Simulation summary

Formula  Case  Functional  Result
(101) surface of α-cristobalite SiO₂ with 4.9 Q³ silanols per nm²  reaction O-Si(OH)(OEt)2* + H2O → O-Si(OH)2(OEt)* + EtOH (co-reactant's ligand exchange; following O-H* + Si(OEt)4 → O-Si(OEt)3* + EtOH and then O-Si(OEt)3* + H2O → O-Si(OH)(OEt)2* + EtOH; the grafted Si is bonded to one O of the surface), A_cell = 1.63 nm²  r2SCAN+rVV10  length of the newly formed Si–O bond in the product 1.63 Å; length of the newly formed H–O bond in the product 0.98 Å
β-Si₃N₄(0001) surface with 6.0 NH₂ groups and 6.0 NH groups per nm²  etch step (*N)2(*NH)Si(OH) + H2O(g) + NH3(g) → (*N)(*NH)Si(OH)2 + *NH + NH3(g) (H2O breaking the Si-N back bond (to *N), with NH3 as the proton's relay), A_cell = 1.50 nm²  r2SCAN+rVV10  length of the newly formed Si–O bond in the product 1.68 Å; length of the newly formed N–H bond in the product 1.01 Å